First-principles data

[LDA] rock-salt LaN [Fm-3m], -1.2% uniaxial strain along [001]: ΔE vs. the undeformed cell = 1.480 meV atom⁻¹, stress along the uniaxial loading direction (positive for tension) = -2.410 GPa
[MACE-MPA-0 (machine-learned potential)] intermetallic RuPt [P4/mmm, No. 123], on the lattice of FeRu: min. optical phonon freq. at Γ (imag. as negative) = 238.3 cm⁻¹
[PBEsol] ZrTiN2 [P4/mmm], at 1.5 GPa (remark: without LO-TO splitting): highest optical phonon frequency at Γ = 585 cm⁻¹
[PBEsol] ytterbium lead telluride (YbPbTe2) [R-3m, No. 166] (remark: doubtful): enthalpy of formation = -1.01 eV/atom
[LDA] PtBi2 [P31m], -4.5% biaxial strain in the (0001) plane (remark: doubtful): DOS within ~0.2 eV of E_F = 0.330 states/eV per atom, ΔE vs. the undeformed cell = 40.78 meV atom⁻¹
[LAK] hafnium tungsten carbide (HfW3C4) [P-43m, No. 215]: DOS within ~0.2 eV of E_F = 0.447 states/eV per atom
[PET-OMAD-S (machine-learned potential)] cadmium zinc sulfide (Cd3ZnS4) [P3m1, No. 156], -2.4% biaxial strain in the (0001) plane: ΔE vs. the undeformed cell = 8.641 meV atom⁻¹, mean in-plane stress σ_∥ (positive = tensile) = -2.501 GPa
[PBEsol] magnesium zinc selenide (MgZnSe2) [P3m1, No. 156]: direction-averaged hole mass m_h (harmonic mean) = 0.333 m_0